Relaxed structures from a DFT study of S on N's site next to a vacancy of N in BN (F-43m)

They can include metastable forms, forms that only their symmetry keeps from distorting, and reference structures, such as a clean host or a free molecule. Many lattices were held, and may come from another functional. Learned potentials proposed many of the starting structures, and made any amorphous part.

A supercell with the defect (108 B, 106 N and 1 S atoms, charge +1, net moment 1 μB), relaxed in HSE06:
215
Lattice="0 10.8294 0 -10.8294 0 0 0 0 10.8294" pbc="T T T"
B -3.615 0 0.001
B -9.019 1.819 0
B -5.412 1.809 -0.001
B -1.82 1.82 0.005
B -7.216 3.619 0
B -3.621 3.621 0
B 0 3.615 0.001
B -9.014 5.42 0.008
B -5.444 5.444 0.006
B -1.809 5.412 -0.001
B -10.818 7.202 0.005
B -3.619 7.217 0
B -5.42 9.014 0.007
B -1.819 9.019 0
B -7.202 10.818 0.004
B -0.081 0.081 0.115
B -7.313 7.312 0.121
B -8.728 8.727 0.189
N -9.924 0.921 0.929
N -6.312 0.899 0.899
N -2.712 0.904 0.903
N -8.119 2.709 0.901
N -4.514 2.711 0.9
N -0.904 2.712 0.903
N -9.927 4.515 0.901
N -6.322 4.519 0.904
N -2.71 4.514 0.9
N -8.133 6.299 0.948
N -4.519 6.322 0.904
N -0.899 6.312 0.9
N -6.3 8.132 0.948
N -2.709 8.12 0.901
N -4.515 9.927 0.901
N -0.921 9.924 0.929
N -9.909 8.066 0.954
N -8.066 9.909 0.953
B -5.406 0.003 1.811
B -1.824 0.002 1.825
B -7.215 1.805 1.804
B -3.612 1.81 1.806
B -0.002 1.824 1.825
B -9.022 3.612 1.807
B -5.414 3.613 1.803
B -1.81 3.612 1.806
B -7.217 5.405 1.821
B -3.614 5.414 1.803
B -0.003 5.406 1.811
B -5.406 7.217 1.821
B -1.805 7.215 1.804
B -10.821 9.014 1.824
B -3.613 9.022 1.807
B -9.014 10.821 1.824
B -9.031 7.172 1.865
B -7.173 9.031 1.864
N -8.116 0.903 2.71
N -4.508 0.906 2.707
N -0.905 0.905 2.711
N -9.927 2.713 2.712
N -6.315 2.708 2.704
N -2.708 2.708 2.706
N -8.121 4.504 2.715
N -4.512 4.512 2.706
N -0.906 4.508 2.707
N -9.936 6.295 2.736
N -6.313 6.313 2.716
N -2.708 6.315 2.704
N -8.114 8.114 2.732
N -4.505 8.121 2.715
N -0.903 8.116 2.71
N -9.923 9.923 2.712
N -6.295 9.936 2.736
N -2.713 9.927 2.712
B -7.209 0.007 3.618
B -3.609 0.003 3.612
B -0.001 0.001 3.611
B -9.021 1.808 3.609
B -5.41 1.81 3.607
B -1.808 1.808 3.612
B -7.216 3.607 3.61
B -3.611 3.611 3.609
B -0.003 3.609 3.612
B -9.026 5.399 3.621
B -5.412 5.412 3.612
B -1.81 5.41 3.607
B -7.212 7.212 3.62
B -3.608 7.216 3.609
B -0.007 7.209 3.618
B -9.019 9.019 3.618
B -5.4 9.026 3.621
B -1.808 9.021 3.609
N -9.926 0.904 4.508
N -6.309 0.911 4.512
N -2.706 0.904 4.512
N -8.119 2.708 4.509
N -4.51 2.71 4.512
N -0.904 2.706 4.512
N -9.93 4.503 4.513
N -6.315 4.51 4.512
N -2.709 4.51 4.512
N -8.12 6.309 4.514
N -4.51 6.315 4.512
N -0.911 6.31 4.512
N -9.93 8.118 4.511
N -6.309 8.12 4.514
N -2.708 8.119 4.509
N -8.117 9.93 4.511
N -4.503 9.93 4.513
N -0.904 9.926 4.508
B -9.02 0.007 5.402
B -5.401 0.007 5.404
B -1.806 0 5.409
B -7.211 1.817 5.406
B -3.607 1.808 5.413
B 0 1.806 5.409
B -9.024 3.608 5.407
B -5.412 3.613 5.414
B -1.808 3.607 5.413
B -7.216 5.411 5.411
B -3.613 5.412 5.414
B -0.007 5.401 5.404
B -9.026 7.211 5.402
B -5.41 7.216 5.41
B -1.817 7.211 5.406
B -7.211 9.026 5.402
B -3.608 9.024 5.407
B -0.006 9.02 5.402
N -8.114 0.916 6.299
N -4.506 0.907 6.315
N -0.901 0.901 6.315
N -9.926 2.713 6.309
N -6.313 2.715 6.317
N -2.707 2.707 6.318
N -8.121 4.509 6.311
N -4.514 4.514 6.319
N -0.907 4.507 6.315
N -9.933 6.3 6.296
N -6.317 6.317 6.311
N -2.714 6.313 6.317
N -8.121 8.121 6.3
N -4.509 8.121 6.31
N -0.915 8.114 6.3
N -9.928 9.928 6.302
N -6.3 9.934 6.295
N -2.712 9.926 6.309
B -7.184 0.023 7.167
B -3.609 0.003 7.214
B -9.015 1.829 7.195
B -5.405 1.815 7.214
B -1.805 1.805 7.218
B -7.215 3.62 7.219
B -3.611 3.611 7.219
B -0.003 3.609 7.214
B -9.03 5.4 7.197
B -5.419 5.419 7.221
B -1.815 5.406 7.214
B -7.218 7.219 7.197
B -3.62 7.215 7.219
B -0.023 7.185 7.168
B -9.024 9.024 7.172
B -5.4 9.03 7.196
B -1.829 9.016 7.195
B -10.827 10.827 7.201
N -9.914 0.921 8.095
N -6.307 0.91 8.111
N -2.705 0.901 8.123
N -8.115 2.717 8.118
N -4.512 2.714 8.123
N -0.901 2.705 8.123
N -9.926 4.512 8.117
N -6.322 4.528 8.127
N -2.713 4.512 8.123
N -8.125 6.32 8.099
N -4.528 6.322 8.127
N -0.91 6.307 8.112
N -9.944 8.086 8.053
N -6.32 8.125 8.098
N -2.717 8.116 8.118
N -8.086 9.945 8.052
N -4.512 9.926 8.117
N -0.921 9.914 8.095
B -8.894 0.11 8.9
B -9.078 7.166 8.897
B -0.11 8.894 8.901
B -7.167 9.077 8.896
B -5.41 0.002 9.012
B -10.824 1.814 9.024
B -7.192 1.832 9.019
B -3.613 1.809 9.022
B -9.02 3.617 9.023
B -5.415 3.625 9.026
B -1.809 3.613 9.022
B -7.229 5.438 9.034
B -3.625 5.415 9.026
B -0.002 5.41 9.012
B -5.439 7.229 9.034
B -1.832 7.192 9.019
B -3.617 9.02 9.023
B -1.814 10.824 9.024
N -8.086 0.928 9.918
N -4.516 0.899 9.924
N -0.907 0.907 9.932
N -9.923 2.709 9.926
N -6.308 2.72 9.926
N -2.714 2.714 9.927
N -8.123 4.521 9.928
N -4.53 4.53 9.928
N -0.899 4.516 9.925
N -9.9 6.341 9.916
N -2.72 6.309 9.926
N -6.381 6.381 9.94
N -4.522 8.123 9.928
N -0.928 8.087 9.918
S -9.816 9.817 9.95
N -6.341 9.9 9.915
N -2.71 9.924 9.926
